Simulation summary

* In2Al2N3P (Pmm2): LDA density of states within about 0.2 eV of the Fermi level 0.082 states/eV per atom
* NiCuAl6 (P-6m2), at 3 GPa: LDA density of states within about 0.2 eV of the Fermi level 0.486 states/eV per atom
* delta-WN, +0.75% axial strain in the [11-20] direction: LDA density of states within about 0.2 eV of the Fermi level 0.514 states/eV per atom, mean Fermi velocity 7.004 10⁵ m/s
* AlTaO2Se2 (Cmmm): TPSS density of states within about 0.2 eV of the Fermi level 0.160 states/eV per atom